Computed values

| Crystal | Case | Method | Mean Bader charge on Tm atoms [e] | Mean Bader charge on Zr atoms [e] | Mean Bader charge on O atoms [e] |
|---|---|---|---|---|---|
| Tm-doped tetragonal (P42/nmc) ZrO2 with Tm on 6.25% of cation sites and compensating vacancies on 1.56% of O sites | fully relaxed, single Zr30Tm2O63 SQS | r²SCAN+rVV10 | 2.23 | 2.70 | -1.35 |